Crystal	Space group	Functional	Mean interband ε2 from 800 to 2500 nm
IrZn2	Cmcm	r²SCAN	21